DFT results

HSE06 ΔSCF on r2SCAN+rVV10 geometries run on α-cristobalite SiO2(101) with 4.9 single silanols per nm², C atom (in a molecule with no bond to the surface; bonded to 3 H and C; one of 2 alike) of intact adsorbed iPrOH, coverage 0.61 per nm² (remark: not checked against measurements) finished: core-level C 1s binding-energy shift (relative to C bonded to 3 H and C in gaseous iPrOH) = 0.16 eV
transition-state theory on PBE0-D3(BJ) run on gas-phase reaction SiH3(NiPr2) + H2O → SiH2(NiPr2)(OH) + H2 (remark: not checked against measurements; the barrier from the reactants' complex may be much higher) finished: log10 of the rate per molecule in s⁻¹ under 100 Pa of the co-reactant (200 °C) = -12.1, log10 of the rate per molecule in s⁻¹ under 100 Pa of the co-reactant (300 °C) = -9.7, log10 of the rate per molecule in s⁻¹ under 100 Pa of the co-reactant (400 °C) = -8.0
DFT (r2SCAN) run on InGaZnO4 (indium gallium zinc oxide) [P2/m, monoclinic], mercury at the gallium position, cation-ordered structure, total magnetic moment 0 μB for q = +1 and 1 μB for q = 0 (remark: one charge would lose its carrier to a band; this method missed its lab check) finished: transition level above valence band (+1/0) = -0.13 eV, transition level below conduction band (+1/0) = 1.92 eV
DFT (PBEsol) run on (31-40) 180° domain wall in wurtzite ZnS, kinked IDB*, kink spacing 3½ cells, migrating by kink motion, -4% biaxial strain perpendicular to the polar axis (remark: not checked against measurements) finished: wall energy = 232.4 mJ/m², barrier for the whole wall to move one step = 92.1 mJ/m², change in polarization across the wall = 144.9 μC/cm²
r2SCAN on r2SCAN+rVV10 geometries run on clean NiAl(110) surface, surface Ni atom (bonded to 6 Al and 4 Ni, and to Si of the adsorbate; 0.2 Å below the adsorbate-free surface's top heavy atom) beside intact adsorbed Si(OEt)4, adsorbed at an areal density of 1.08/nm² (remark: partly dissociated, with a bond stretched by over 18%) finished: Bader charge of Ni (ground state) = -2.02 e, Bader charge of Ni (with the core hole, counting its charge) = -1.25 e
BEEF-vdW on rescaled rev-vdW-DF2 geometries run on S in place of one Pt atom 2.3 Å below the Pt(111) surface, S relaxes off the site (remark: the same calculation in rev-vdW-DF2 missed its lab check on pure metals) finished: substitution energy (S taken from gaseous H2S minus H2, Pt returned to solid Pt) = 0.64 eV, segregation energy (from the like site 4.6 Å deep, negative if this site is favored) = -0.30 eV
RPBE run on CF/Cu(111), clean surface, molecular adsorption, coverage 1.14 nm⁻² finished: shortest bond from adsorbate C to surface Cu = 1.94 Å
rev-vdW-DF2 run on the reaction C2H4* → CH2CH* + H* on Al/Sc-terminated Al3Sc(111) finished: C-H distance in the transition state (breaking bond) = 1.74 Å, magnitude of the transition state's imaginary frequency (rigid slab) = 898 cm-1, net Bader charge on the adsorbate in the transition state = -1.89 e, zero-point correction to the forward barrier = -0.16 eV
B2GP-PLYP-D3(BJ)//ωB97X-D3(BJ) run on gaseous Ge(tBu)Cl3, name: (tert-butyl)trichlorogermane (remark: not checked against measurements) finished: vertical ionization energy = 10.34 eV, adiabatic ionization energy = 9.47 eV, adiabatic electron affinity = 1.14 eV, anion vertical detachment energy = 2.80 eV
r2SCAN+rVV10 run on Ir_3 cluster on the clean MgO(100) surface, most stable structure that is 3D or stands on the surface finished: shortest Ir-Ir distance within the cluster = 2.35 Å, shortest distance to a surface O atom = 2.08 Å, net Bader charge on the cluster = -0.50 e, net Hirshfeld spin moment on the cluster = 4.7 μB, adhesion energy against the free cluster frozen in this shape (positive if bound) = 4.24 eV
PBEsol on rescaled r2SCAN geometries run on CuAl2 (copper dialuminide) [I4/mcm, tetragonal], freestanding 0.8-nm-diameter nanowire oriented along the [110] direction, 30 atoms/cell, cell formula Al20Cu10 (remark: this method missed its lab check on elements' work functions) finished: work function = 4.21 eV
RPBE run on coherently strained Os on Al(110) (remark: the same calculation in r2SCAN+rVV10 missed its lab check on wetting; the first layer mixes with or tears the substrate; includes a change of the substrate itself) finished: energy per atom to add monolayer 1 from the unstrained bulk metal (negative if it wets) = -0.23 eV, change in surface energy from the first monolayer, against the bulk metal = -0.31 J/m², binding energy per atom of the first monolayer against free atoms (positive if bound) = 7.82 eV
ωB97X-D3(BJ) run on gaseous BiF2⁺, singlet, cation of: bismuth difluoride finished: Hirshfeld charge on the Bi atom = 1.36 e, Hirshfeld charge on each F atom = -0.18 e
hybrid DFT (HSE06) run on AlN (aluminium nitride), hydrogen–nitrogen defect pair (H_i–N_i), charge-state-specific ground-state geometry (remark: not checked against measurements) finished: change in formation energy at a hydrostatic volume change of -1.5% (charge 0) = 238 meV, change in formation energy at a hydrostatic volume change of +1.5% (charge 0) = -232 meV, change in formation energy at -2% biaxial strain in the (001) plane (charge 0) = 262 meV, change in formation energy at +2% biaxial strain in the (001) plane (charge 0) = -545 meV, change in formation energy at -1% strain under uniaxial stress along [100] in the most favourable orientation (charge 0) = 14 meV, change in formation energy at +1% strain under uniaxial stress along [100] in the most favourable orientation (charge 0) = -108 meV
HSE06 on r2SCAN geometries run on a-Ga2O3, Ga atom (neighbours O at 1.86, 1.87, 1.88 and 1.90 Å; nearest metal Ga at 2.89 Å; 2.11 Å from the defect) at an O vacancy (charge +2; the missing O was bonded to 3 Ga; nearest metals Ga at 1.9 Å, Ga at 2.0 Å, Ga at 2.1 Å, Ga at 2.7 Å and Ga at 2.9 Å) (remark: such values missed their lab check; a learned potential made the glass) finished: quadrupole coupling C_Q of ⁷¹Ga = -17.4 MHz, field-gradient asymmetry η = 0.79
LC-ωPBE-D3(BJ)/SMD//B3LYP-D4 with no outer waters run on the aqueous equilibrium [In(H2O)6]³⁺ + C6H12NO4⁻ ⇌ [In(C6H12NO4)(H2O)3]²⁺ + 3 H2O, ligand, in any protonation state: bicinate (remark: the same calculation in ωB97M-V/SMD missed its lab check; the method's mean absolute error on like measurements is 8.8 log units) finished: log10 of the binding constant at 25 °C = 23.3
DFT (r2SCAN) run on GaN (gallium mononitride), arsenic–vacancy defect pair (As_N–v_Ga), total spin moment of 1 μB in the 0 charge state and 0 μB in the -1 charge state (remark: the same atoms are lower as another defect; it has rearranged away from the named sites; one charge is never the lowest (negative U); this method missed its lab check) finished: transition level above valence band (0/-1) = 2.19 eV, transition level below conduction band (0/-1) = 0.17 eV
a collision-limit estimate on r2SCAN-D4//PBE0-D3(BJ) run on the gas-phase reaction IrBr2 → IrBr + Br (remark: not checked against measurements; spin-orbit coupling is treated only roughly) finished: log10 of an upper bound on the high-pressure rate constant in s⁻¹ (200 °C) = -23.1, log10 of an upper bound on the high-pressure rate constant in s⁻¹ (300 °C) = -16.1, log10 of an upper bound on the high-pressure rate constant in s⁻¹ (400 °C) = -11.2
RPBE//rev-vdW-DF2 run on reaction MoO2(acac)2(g) + CH3CH2OH(g) → Mo(s) + 5 CH2CHOH(g) + 2 CO(g), acac: acetylacetonate (remark: this method missed its lab check, putting depositions too far uphill) finished: electronic reaction energy = 7.04 eV, reaction free energy with each gas at 1 bar (200 °C) = 2.75 eV, reaction free energy with each gas at 1 bar (300 °C) = 1.92 eV, reaction free energy with each gas at 1 bar (400 °C) = 1.11 eV
HSE06 on r2SCAN geometries run on I2 stacking fault on (0001) in a random wurtzite Ga0.917In0.083N alloy, solute atoms not allowed to segregate (remark: the same calculation in r2SCAN missed its lab check) finished: fault energy = 70.1 mJ/m²
r2SCAN+rVV10 run on Si(100)-(2×1), with one H on each dimer atom, reaction Si-H* + SiH4 → Si-SiH3* + H2, 1.18 nm² cell (remark: this method missed its lab check on barriers) finished: activation barrier (from the adsorbed state) = 2.47 eV, transition-state energy (relative to the separated reactants) = 2.28 eV
r2SCAN+rVV10 run on amorphous Si3N4 with 4.3×10¹⁴ cm⁻² NH2 and 4.3×10¹⁴ cm⁻² NH, reaction N-H* + HfCpCl3 → N-Hf(C5H5)Cl2* + HCl (HfCpCl3 = trichloro(cyclopentadienyl)hafnium) at a full inhibitor layer of acetylacetone (enol) (bound by Hacac + NH2* → C5H7O2* + NH3; 3.4 per nm²), 1.16 nm² periodic slab model (remark: not checked against measurements; from a constrained structure, not a true saddle; its edge-sharing tetrahedra may be unusually reactive; one patch of a glass that a learned potential made; the slab has a lower form) finished: transition-state energy (relative to the separated reactants) = 4.97 eV, activation barrier (from the adsorbed state) = 6.12 eV, shift of the transition-state energy by the inhibitor (inhibited less uninhibited surface, each at its best site) = 5.62 eV
r2SCAN with half a core hole run on In-Ga-Zn oxide (amorphous, 1:3:2 metal atomic ratio), O atom (neighbours Ga at 1.85 Å (which has 4 O), Ga at 1.99 Å (4 O), Zn at 1.99 Å (4 O), In at 2.37 Å (5 O); 2.45 Å from the defect) at an O vacancy (charge 0; the missing O was bonded to 2 In and 1 Ga; nearest metals In at 1.6 Å, Ga at 1.9 Å, In at 2.0 Å, Ga at 3.2 Å and Ga at 3.2 Å) (remark: such values missed their lab check; a learned potential made the glass) finished: shift of the onset of the O K-edge absorption (relative to the same atom without the defect) = -1.05 eV, shift of the centroid of the O K-edge absorption (relative to the same atom without the defect) = -0.17 eV
r2SCAN + SOC run on In3Ni2 [P-3m1, trigonal] (remark: not checked against measurements) finished: product ρλ of resistivity and mean free path (constant mean free path, along a) = 12.9 ×10⁻¹⁶ Ω m², product ρλ of resistivity and mean free path (constant mean free path, along c) = 20.0 ×10⁻¹⁶ Ω m², product ρλ of resistivity and mean free path (constant mean free path, averaged over directions) = 14.6 ×10⁻¹⁶ Ω m²
rev-vdW-DF2 run on reaction Al(CH3CH(CH2)CH3)2(Me-amd)* → Al(CH3CH(CH2)CH3)2* + Me-amd* on Al-terminated RuAl(100), Me-amd: N,N'-dimethylacetamidinate (remark: this method puts whole depositions too far uphill) finished: reaction energy (each species adsorbed separately) = -0.11 eV
r2SCAN+rVV10 run on P21/c monoclinic phase of HfO2 with Sn dopants occupying 25% of cation sites, fully relaxed Hf24Sn8O64 supercell, one special quasi-random structure finished: mean static permittivity (at fixed strain) = 18.3, lowest principal static permittivity (at fixed strain) = 14.1, middle principal static permittivity (at fixed strain) = 18.2, highest principal static permittivity (at fixed strain) = 22.7
ωB97M-V//r2SCAN+rVV10 run on amorphous Al2O3 with 7.2 OH per nm², HfCl4 adsorbed on a full inhibitor layer of butylphosphonic acid (bound by BuPO3H2 + OH* → PC4H10O3* + H2O; 5.4 per nm²), less one molecule per cell,, 1.11 nm² cell (remark: not checked against measurements; it binds more strongly between the inhibitors; one patch of a glass that a learned potential made; the reference layer relaxed to a lower form; the slab has a lower form) finished: molecular adsorption energy (negative if bound) = -0.97 eV
ωB97M-V//r2SCAN+rVV10 run on YF3(010), ligand transfer F* + AlCl(CH3)2 → CH3* + AlFCl(CH3), which hands CH3 to a top Y atom (originally bonded to 8 F), 1.66 nm² cell (remark: not checked against measurements) finished: adsorption energy before reaction (negative if bound) = -1.56 eV, reaction energy (from the separated reactants to the separated products) = 0.96 eV, reaction energy (from the separated reactants to the adsorbed products, before desorption) = -1.18 eV, desorption energy of the gaseous product = 2.14 eV
hybrid DFT (HSE06) run on substitutional I on the Se site in freestanding 2H-MoSe2 monolayer (remark: such sites, shapes and spins missed their lab check) finished: net spin moment (charge +1) = 0.0 μB, distance from the I atom to its nearest neighbour, Mo (charge +1) = 2.72 Å, Bader charge of the I atom (charge +1) = -0.19 e, net spin moment (charge 0) = 1 μB, distance from the I atom to its nearest neighbour, Mo (charge 0) = 2.76 Å, Bader charge of the I atom (charge 0) = -0.26 e
r2SCAN-D4//PBE0-D3(BJ) run on gas-phase reaction CHBr3 → CHBr2 + Br finished: bond dissociation enthalpy at 298 K = 233.3 kJ/mol
RPBE//r2SCAN+rVV10 run on chlorine-terminated m-HfO2(-111) with a Cl surface density of 9.2 nm⁻², ligand transfer Cl* + Zn(C2H5)2 → C2H5* + ZnCl(C2H5), which hands C2H5 to a top Hf atom (originally bonded to 4 O and 3 Cl), in-plane supercell area: 1.31 nm2 (remark: not checked against measurements; includes the strain of a crowded layer) finished: adsorption energy before reaction (negative if bound) = 0.35 eV
r2SCAN+rVV10 with PBEsol's Born charges and ε∞ run on rutile modification of TiO2, (110) film at +0.5% biaxial strain, space group Imma, the ideal rutile cell's axes a ≤ b, single domain at 0 K and fixed strain (remark: this method missed its lab check; its symmetry isn't settled; undoped rutile TiO2 comes out much too soft) finished: lowest principal static permittivity = 215, middle principal static permittivity = 252, highest principal static permittivity = 530